DFT results

DFT (r2SCAN) gives the (101) surface of RbCo2Se2 in I4/mmm (7.4 Å slab) (remark: doubtful) a work function Φ of 3.5 eV.
r²SCAN+rVV10 predicts that the (10-10) surface of NiSn in P6_3/mmc (13.6 Å slab) has a work function Φ of 4.3 eV.
mBEEF gives a slab cut parallel to the (001) plane of MgRhZn (about 14 Å thick, orientation given in the ordered crystal's axes, with silver in place of the outermost magnesium) a work function Φ of 4.8 eV.
DFT (PBEsol) gives the (001) surface of Co2Ni8Zn in C2/m (10.6 Å slab) a work function Φ of 4.7 eV.
hybrid DFT (HSE06) predicts that the (100) surface of Co2PtNi in I4/mmm (7.2 Å slab) has a work function Φ of 4.4 eV.
DFT (PBEsol) gives a (11-20) film of Ta3TiC4 (about 8 Å thick ({110} on the underlying cubic axes), with Nb for the outermost Ta) a work function Φ of 3.9 eV.
hybrid DFT (HSE06) gives the (100) surface of SrRhNiGa2 in I-4m2 (6.2 Å slab) a work function Φ of 3.4 eV.
MS-B86bl predicts that the (100) surface of Nb5Fe in Cmmm (6.8 Å slab) has a work function Φ of 4.4 eV.
HSEsol predicts that the (100) surface of YGe in Pnma (7.9 Å slab) has a work function Φ of 2.4 eV.
DFT (PBEsol) gives the (11-20) surface of Ti2Cr2C3N in R-3m (7.3 Å film) a work function Φ of 4.3 eV.
DFT-LDA gives the (110) surface of In3Se2S2 in C2/m (3.7 Å film) a work function Φ of 5.3 eV.
DFT-LDA gives a slab cut parallel to the (100) plane of Hf2IrCo2 (film thickness ~10 Å, plane indexed on the ordered lattice) a work function Φ of 3.4 eV.
DFT (PBEsol) predicts that the (100) surface of Hf3NbCN2 in I4mm (11.2 Å slab) has a work function Φ of 3.1 eV.
hybrid DFT (HSE06) predicts that the (10-10) surface of UIrSn in P-62m (6.3 Å slab) has a work function Φ of 3.2 eV.
optB86b-vdW+SOC predicts that the (11-20) surface of CeAl2Ge2 in P-3m1 (8.5 Å slab) has a work function Φ of 3.9 eV.
hybrid DFT (HSE06) predicts that the (10-10) surface of Mg4IrRh3 in R-3m (6.3 Å slab) has a work function Φ of 4.1 eV.